{"formula": "tetragonal MgO10Pa4", "sg": "I4/m", "xc": "r²SCAN", "centroid of the Mg-projected phonon DOS [cm⁻¹]": 140, "centroid of the Pa-projected phonon DOS [cm⁻¹]": 140, "centroid of the O-projected phonon DOS [cm⁻¹]": 363}
{"formula": "α-titanium aluminum carbide 312", "xc": "r²SCAN", "centroid of the Ti-projected phonon DOS [cm⁻¹]": 299, "centroid of the Al-projected phonon DOS [cm⁻¹]": 221, "centroid of the C-projected phonon DOS [cm⁻¹]": 604}
{"formula": "TeSe", "sg": "P1", "xc": "r²SCAN+rVV10", "centroid of the Te-projected phonon DOS [cm⁻¹]": 94, "centroid of the Se-projected phonon DOS [cm⁻¹]": 122}
{"formula": "monoclinic CNTh", "sg": "C2/m", "xc": "r²SCAN", "centroid of the Th-projected phonon DOS [cm⁻¹]": 126, "centroid of the C-projected phonon DOS [cm⁻¹]": 518, "centroid of the N-projected phonon DOS [cm⁻¹]": 448}
{"formula": "rhombohedral Mg3O6Ru", "sg": "R-3", "xc": "r²SCAN", "average phonon frequency ⟨ω⟩ [cm⁻¹]": 369, "Debye temperature θD from the average phonon frequency [K]": 708, "widest phononic band gap [cm⁻¹]": 62, "ZPE [meV/atom]": 68.7, "heat capacity per unit mass at constant volume and 298 K [J/g·K]": 0.701}
{"formula": "tetragonal ordered MgTe0.75Se0.25", "sg": "P-4m2", "xc": "r²SCAN+rVV10", "centroid of the Mg-projected phonon DOS [cm⁻¹]": 232, "centroid of the Te-projected phonon DOS [cm⁻¹]": 95, "centroid of the Se-projected phonon DOS [cm⁻¹]": 127}
{"formula": "orthorhombic ordered CdTe0.75S0.25", "sg": "Pmm2", "xc": "r²SCAN+rVV10", "centroid of the Cd-projected phonon DOS [cm⁻¹]": 96, "centroid of the Te-projected phonon DOS [cm⁻¹]": 109, "centroid of the S-projected phonon DOS [cm⁻¹]": 231}
{"formula": "orthorhombic lithium zinc iodide (Li2ZnI4)", "sg": "Pnma", "xc": "r²SCAN+rVV10", "centroid of the Li-projected phonon DOS [cm⁻¹]": 191, "centroid of the Zn-projected phonon DOS [cm⁻¹]": 137, "centroid of the I-projected phonon DOS [cm⁻¹]": 75}
{"formula": "cubic Ru3Sn7", "sg": "Im-3m", "xc": "r²SCAN", "centroid of the Ru-projected phonon DOS [cm⁻¹]": 171, "centroid of the Sn-projected phonon DOS [cm⁻¹]": 121}
{"formula": "Ni7PdSi8", "sg": "P-1", "xc": "r²SCAN", "centroid of the Ni-projected phonon DOS [cm⁻¹]": 207, "centroid of the Pd-projected phonon DOS [cm⁻¹]": 164, "centroid of the Si-projected phonon DOS [cm⁻¹]": 307}
{"formula": "triclinic Pt2S6V", "sg": "P-1", "xc": "r²SCAN+rVV10", "average phonon frequency ⟨ω⟩ [cm⁻¹]": 242, "Debye temperature θD from the average phonon frequency [K]": 465, "widest phononic band gap [cm⁻¹]": 29, "ZPE [meV/atom]": 45.1, "heat capacity per unit mass at constant volume and 298 K [J/g·K]": 0.312}
{"formula": "Cs2KAs", "sg": "P63/mmc", "xc": "r²SCAN+rVV10", "centroid of the Cs-projected phonon DOS [cm⁻¹]": 52, "centroid of the K-projected phonon DOS [cm⁻¹]": 97, "centroid of the As-projected phonon DOS [cm⁻¹]": 84}
{"formula": "KAgZrSeS2", "sg": "P21/m", "xc": "r²SCAN", "centroid of the K-projected phonon DOS [cm⁻¹]": 101, "centroid of the Ag-projected phonon DOS [cm⁻¹]": 94, "centroid of the Zr-projected phonon DOS [cm⁻¹]": 150, "centroid of the Se-projected phonon DOS [cm⁻¹]": 135, "centroid of the S-projected phonon DOS [cm⁻¹]": 235}
{"formula": "HgZnTe2", "sg": "R3m", "xc": "r²SCAN+rVV10", "centroid of the Hg-projected phonon DOS [cm⁻¹]": 63, "centroid of the Zn-projected phonon DOS [cm⁻¹]": 130, "centroid of the Te-projected phonon DOS [cm⁻¹]": 112}
{"formula": "trigonal Ba3MoNb2O9", "sg": "P-3m1", "xc": "r²SCAN+U", "centroid of the Ba-projected phonon DOS [cm⁻¹]": 104, "centroid of the Nb-projected phonon DOS [cm⁻¹]": 246, "centroid of the Mo-projected phonon DOS [cm⁻¹]": 235, "centroid of the O-projected phonon DOS [cm⁻¹]": 386}
{"formula": "rhombohedral CeN2Sr", "sg": "R-3m", "xc": "r²SCAN", "centroid of the Sr-projected phonon DOS [cm⁻¹]": 135, "centroid of the Ce-projected phonon DOS [cm⁻¹]": 148, "centroid of the N-projected phonon DOS [cm⁻¹]": 314}
{"formula": "strontium magnesium molybdate double perovskite", "sg": "P21/c", "xc": "r²SCAN", "centroid of the Sr-projected phonon DOS [cm⁻¹]": 124, "centroid of the Mg-projected phonon DOS [cm⁻¹]": 345, "centroid of the Mo-projected phonon DOS [cm⁻¹]": 274, "centroid of the O-projected phonon DOS [cm⁻¹]": 412}
{"formula": "marcasite-type FeSe2", "sg": "Pnnm", "xc": "r²SCAN", "centroid of the Fe-projected phonon DOS [cm⁻¹]": 264, "centroid of the Se-projected phonon DOS [cm⁻¹]": 198}
{"formula": "tetragonal Pd4Sb4TiZr2", "sg": "I-42m", "xc": "r²SCAN", "centroid of the Zr-projected phonon DOS [cm⁻¹]": 174, "centroid of the Ti-projected phonon DOS [cm⁻¹]": 214, "centroid of the Pd-projected phonon DOS [cm⁻¹]": 145, "centroid of the Sb-projected phonon DOS [cm⁻¹]": 135}
{"formula": "orthorhombic BaEu2O5Zn", "sg": "Pnma", "xc": "r²SCAN", "centroid of the Ba-projected phonon DOS [cm⁻¹]": 90, "centroid of the Eu-projected phonon DOS [cm⁻¹]": 143, "centroid of the Zn-projected phonon DOS [cm⁻¹]": 190, "centroid of the O-projected phonon DOS [cm⁻¹]": 338}
{"formula": "Mg2RhIrO6", "sg": "R3", "xc": "r²SCAN", "centroid of the Mg-projected phonon DOS [cm⁻¹]": 325, "centroid of the Rh-projected phonon DOS [cm⁻¹]": 240, "centroid of the Ir-projected phonon DOS [cm⁻¹]": 192, "centroid of the O-projected phonon DOS [cm⁻¹]": 458}
{"formula": "orthorhombic ordered BaTe0.8Se0.2", "sg": "Immm", "xc": "r²SCAN+rVV10", "centroid of the Ba-projected phonon DOS [cm⁻¹]": 82, "centroid of the Te-projected phonon DOS [cm⁻¹]": 84, "centroid of the Se-projected phonon DOS [cm⁻¹]": 96}
{"formula": "orthorhombic EuLiO2", "sg": "Pnma", "xc": "r²SCAN", "centroid of the Li-projected phonon DOS [cm⁻¹]": 400, "centroid of the Eu-projected phonon DOS [cm⁻¹]": 133, "centroid of the O-projected phonon DOS [cm⁻¹]": 338}
{"formula": "tetragonal B4Ba5O14Te", "sg": "P4/mnc", "xc": "r²SCAN", "centroid of the Ba-projected phonon DOS [cm⁻¹]": 100, "centroid of the B-projected phonon DOS [cm⁻¹]": 881, "centroid of the Te-projected phonon DOS [cm⁻¹]": 244, "centroid of the O-projected phonon DOS [cm⁻¹]": 451}
{"formula": "NiAs-type MnSb", "sg": "P63/mmc", "xc": "r²SCAN", "centroid of the Mn-projected phonon DOS [cm⁻¹]": 164, "centroid of the Sb-projected phonon DOS [cm⁻¹]": 108}
{"formula": "rhombohedral Fe2MgO6Sn", "sg": "R3", "xc": "r²SCAN+U", "centroid of the Mg-projected phonon DOS [cm⁻¹]": 318, "centroid of the Fe-projected phonon DOS [cm⁻¹]": 252, "centroid of the Sn-projected phonon DOS [cm⁻¹]": 209, "centroid of the O-projected phonon DOS [cm⁻¹]": 449}
{"formula": "hexagonal Hg2IKO2", "sg": "P6222", "xc": "r²SCAN+rVV10", "centroid of the K-projected phonon DOS [cm⁻¹]": 134, "centroid of the Hg-projected phonon DOS [cm⁻¹]": 87, "centroid of the O-projected phonon DOS [cm⁻¹]": 418, "centroid of the I-projected phonon DOS [cm⁻¹]": 58}
{"formula": "monoclinic BaFeN2", "sg": "C2/c", "xc": "r²SCAN", "centroid of the Ba-projected phonon DOS [cm⁻¹]": 84, "centroid of the Fe-projected phonon DOS [cm⁻¹]": 284, "centroid of the N-projected phonon DOS [cm⁻¹]": 420}
{"formula": "cubic holmium bismuthide (HoBi)", "sg": "Fm-3m", "xc": "r²SCAN+rVV10", "centroid of the Ho-projected phonon DOS [cm⁻¹]": 94, "centroid of the Bi-projected phonon DOS [cm⁻¹]": 90}
{"formula": "Cd2Zn2Te3Se", "sg": "C2", "xc": "r²SCAN+rVV10", "centroid of the Cd-projected phonon DOS [cm⁻¹]": 97, "centroid of the Zn-projected phonon DOS [cm⁻¹]": 138, "centroid of the Te-projected phonon DOS [cm⁻¹]": 113, "centroid of the Se-projected phonon DOS [cm⁻¹]": 150}
{"formula": "rhombohedral Au5Sn", "sg": "R32", "xc": "r²SCAN", "centroid of the Au-projected phonon DOS [cm⁻¹]": 67, "centroid of the Sn-projected phonon DOS [cm⁻¹]": 94}
{"formula": "orthorhombic GeO8Ti3", "sg": "C222", "xc": "r²SCAN", "centroid of the Ti-projected phonon DOS [cm⁻¹]": 316, "centroid of the Ge-projected phonon DOS [cm⁻¹]": 264, "centroid of the O-projected phonon DOS [cm⁻¹]": 456}